rhombohedral Ca2Mg3Ga (R-3m, #166)
functional: r2SCAN
real relative permittivity (n² − k²) at 633 nm: -14
imaginary permittivity ε″ at 633 nm: 11

Sr2AuZn4Ge3 (P-4m2)
functional: r2SCAN
real relative permittivity (n² − k²) at 633 nm: 7.6
imaginary permittivity ε″ at 633 nm: 17

BaAlBi2 (P4/nmm)
functional: r2SCAN+rVV10
real relative permittivity (n² − k²) at 633 nm: 7.4
imaginary permittivity ε″ at 633 nm: 8.5

tetragonal MgHfPd2Cu2Al2 (P-4m2, #115)
functional: r2SCAN
real relative permittivity (n² − k²) at 633 nm: -4.9
imaginary permittivity ε″ at 633 nm: 16

monoclinic Y4InTe2Se (P2/m, #10)
functional: r2SCAN+rVV10
real relative permittivity (n² − k²) at 633 nm: 2.2
imaginary permittivity ε″ at 633 nm: 9.3

tetragonal WPt6Cu (P4/mmm, #123)
functional: r2SCAN
real relative permittivity (n² − k²) at 633 nm: 1.5
imaginary permittivity ε″ at 633 nm: 57

Ba4RhO (Cmcm)
functional: r2SCAN
real relative permittivity (n² − k²) at 633 nm: 2.8
imaginary permittivity ε″ at 633 nm: 8.9

La15Mg4In (P4/mmm)
functional: r2SCAN
real relative permittivity (n² − k²) at 633 nm: -17
imaginary permittivity ε″ at 633 nm: 22

monoclinic Sc8Ni2Ru (C2/m, #12)
functional: r2SCAN
real relative permittivity (n² − k²) at 633 nm: 4.3
imaginary permittivity ε″ at 633 nm: 19

tetragonal Sr2CuAg3Sn4 (P-4m2, #115)
functional: r2SCAN
real relative permittivity (n² − k²) at 633 nm: -4.6
imaginary permittivity ε″ at 633 nm: 7.1

orthorhombic La5Ir2Pt2 (Cmce, #64)
functional: r2SCAN
real relative permittivity (n² − k²) at 633 nm: -2.6
imaginary permittivity ε″ at 633 nm: 19

tetragonal BaMgIrZn2 (P4/mmm, #123)
functional: r2SCAN
real relative permittivity (n² − k²) at 633 nm: 6.9
imaginary permittivity ε″ at 633 nm: 6.6

Ca2LaZn4 (Immm)
functional: r2SCAN
real relative permittivity (n² − k²) at 633 nm: -14
imaginary permittivity ε″ at 633 nm: 11

orthorhombic Mg2Rh4Si3 (Cmce, #64)
functional: r2SCAN
real relative permittivity (n² − k²) at 633 nm: -2.3
imaginary permittivity ε″ at 633 nm: 15

LaCu2P2 (P-3m1)
functional: r2SCAN
real relative permittivity (n² − k²) at 633 nm: 4.6
imaginary permittivity ε″ at 633 nm: 8.1

tetragonal Ti2Ni2Pd2InAl (P-4m2, #115)
functional: r2SCAN
real relative permittivity (n² − k²) at 633 nm: 6.7
imaginary permittivity ε″ at 633 nm: 17

hexagonal ThNiIn (P-62m, #189)
functional: r2SCAN
real relative permittivity (n² − k²) at 633 nm: -0.07
imaginary permittivity ε″ at 633 nm: 29

tetragonal Ba2AgAu3Sb4 (P-4m2, #115)
functional: r2SCAN+rVV10
real relative permittivity (n² − k²) at 633 nm: 7.2
imaginary permittivity ε″ at 633 nm: 15

orthorhombic La2PdGa3 (Fmmm, #69)
functional: r2SCAN
real relative permittivity (n² − k²) at 633 nm: 0.54
imaginary permittivity ε″ at 633 nm: 13

orthorhombic Mg3Ag4Al4 (Immm, #71)
functional: r2SCAN
real relative permittivity (n² − k²) at 633 nm: -19
imaginary permittivity ε″ at 633 nm: 20

cubic Pt3In8Ga (Pm-3m, #221)
functional: r2SCAN
real relative permittivity (n² − k²) at 633 nm: -3.6
imaginary permittivity ε″ at 633 nm: 20

tetragonal Ca2FeAgN (P4/mmm, #123)
functional: r2SCAN
real relative permittivity (n² − k²) at 633 nm: 8.4
imaginary permittivity ε″ at 633 nm: 15

orthorhombic Y5Ni2Se2 (Cmce, #64)
functional: r2SCAN
real relative permittivity (n² − k²) at 633 nm: 1.7
imaginary permittivity ε″ at 633 nm: 13

rhombohedral Bi (R-3m, #166)
functional: r2SCAN+rVV10
real relative permittivity (n² − k²) at 633 nm: -23
imaginary permittivity ε″ at 633 nm: 48

monoclinic Ca2AgZn (P2_1/m, #11)
functional: r2SCAN
real relative permittivity (n² − k²) at 633 nm: -10
imaginary permittivity ε″ at 633 nm: 8.4

monoclinic ThPo2Cl2 (C2/m, #12)
functional: r2SCAN+rVV10
real relative permittivity (n² − k²) at 633 nm: 1.8
imaginary permittivity ε″ at 633 nm: 2.7

orthorhombic Ca2AuGeSi2 (Fmmm, #69)
functional: r2SCAN
real relative permittivity (n² − k²) at 633 nm: 16
imaginary permittivity ε″ at 633 nm: 15

orthorhombic Ba3GaAlGe2 (Imm2, #44)
functional: r2SCAN
real relative permittivity (n² − k²) at 633 nm: 8.1
imaginary permittivity ε″ at 633 nm: 15

rhombohedral Ti3IrSe6 (R-3, #148)
functional: r2SCAN
real relative permittivity (n² − k²) at 633 nm: 2.7
imaginary permittivity ε″ at 633 nm: 10

orthorhombic Pr3NiGa10 (Pmmm, #47)
functional: r2SCAN
real relative permittivity (n² − k²) at 633 nm: 4.2
imaginary permittivity ε″ at 633 nm: 28

orthorhombic Nb5In (Cmmm, #65)
functional: r2SCAN
real relative permittivity (n² − k²) at 633 nm: -6.2
imaginary permittivity ε″ at 633 nm: 30

tetragonal Nb2Pd9Cu (P4/mmm, #123)
functional: r2SCAN
real relative permittivity (n² − k²) at 633 nm: -1.4
imaginary permittivity ε″ at 633 nm: 44